DFT results

crystal, case, method, remark, anisotropic part (A∥ − A_iso)/2 of the ⁶³Cu hyperfine interaction [MHz]
B4 zinc oxide, "copper at the zinc position neighboring silicon at the zinc position, charge +2, spin 1/2, about C1 symmetry, nucleus: Cu with 3 O at 1.88 to 1.89 Å, part of the defect and with the most spin", PBEsol on HSE06 geometries, "transition-metal guests' couplings missed their lab check; the orbital term is left out, and may be large", -199